Calculated properties

Formula & Symmetry & System & Method & Result \\
\hline
Ba$_2$Sc$_2$O$_5$ & #123 & temperature: 1200 & PET-MAD, by classical dynamics & mean linear thermal expansion from 300 K to 1200 K in dynamics under a universal potential 13.6 10⁻⁶/K \\
ZnPtO$_3$ & #148 & - & r2SCAN & shear modulus 41 GPa; Young's modulus 116 GPa \\
KNaLaInPb$_4$ & #123 & - & r2SCAN & formation energy -0.38 eV/atom \\
Eu$_3$GaO & #11 & - & r2SCAN & shear modulus 25 GPa; Young's modulus 63 GPa \\